Simulation summary

Formula  Case  Theory  Shortest bond length of O at its most favourable position at the domain wall [Å]  Bader charge of O at its most stable site at the domain wall [e]  Shortest bond length of O in the energetically favored domain [Å]  Bader charge of O in its preferred domain [e]
O_N at the 180° (11-20) domain wall in wurtzite AlN  IDB in the armchair configuration, defect charge q = +1, DW area of 107 Å² per defect  r2SCAN+rVV10  1.90  -1.80  1.95  -1.80